Calculated properties

CO on the (110) surface of molybdenum precovered with 8.9 carbon atoms per nm², periodic surface cell of 1.12 square nanometres by rev-vdW-DF2 (remark: the surface itself rearranges; the layer rearranges into a higher form than its reference, and a lower one may exist; the layer has a lower arrangement that the search missed; may include a further rebuilding of the surface) → shortest C–Mo bond length between adsorbate and surface 2.08 angstrom, shortest O–Mo bond length between adsorbate and surface 2.02 angstrom, d_C–O of the adsorbed species 1.32 angstrom